| Formula | Theory | Result |
|---|---|---|
| cubic Cu3Au(100) grown on cubic NbO(100) | r²SCAN+rVV10 | ideal work of separation 3.29 J m⁻²; shortest interfacial contact distance 2.29 Å; work function difference (Cu3Au minus NbO) 1.12 eV |
| TiSb2 on 4H-SiC(000-1) | r2SCAN meta-GGA | areal energy density of the interface 1.80 J m⁻² |